formula	case	functional	remark	result
clean β-Si3N4(0001)	etch step *NH2 + *NH → *N + NH3(g) (NH3 forming from NH2 and a neighbouring NH; once the site has reacted with 3 HF), in-plane supercell area: 1.50 nm2	HSE06-D3(BJ)//r2SCAN+rVV10	not checked against measurements; the surface is metastable, as it has a lower form	desorption energy of the gaseous reaction product 2.54 eV
an antiparallel bilayer of WS2 in AbA BaB stacking	sites lettered from the bottom, anions in capitals	rev-vdW-DF2 with spin-orbit coupling	not checked against measurements	VBM at Γ relative to the vacuum level above -5.559 eV; share of the VBM partial charge density in layer 1 from the bottom 50 %; share of the VBM partial charge density in layer 2 from the bottom 50 %; CBM energy at 0.53 of the distance from Γ to K, referenced to the top-surface vacuum level -4.228 eV; share of the CBM partial charge density in layer 1 from the bottom 50 %; share of the CBM partial charge density in layer 2 from the bottom 50 %